At the vdW-DF level, Pb5CdS3Te3 (P3m1, #156) shows a ΔHf of -0.58 eV atom⁻¹.
According to SCAN, intermetallic CoAgAl2 (Fm-3m, #225) (remark: doubtful: it includes the strain energy of another functional's geometry) has a ΔHf of -0.23 eV atom⁻¹.
According to r2SCAN+D3(BJ)-ATM, GeSeTe (Immm) has a ΔHf of -0.11 eV atom⁻¹.
At the r2SCAN+D3(BJ) level, the barium strontium sulfide Ba2SrS3 (P-3m1, #164) (remark: doubtful: it includes the strain energy of another functional's geometry) shows a ΔHf of -2.51 eV atom⁻¹.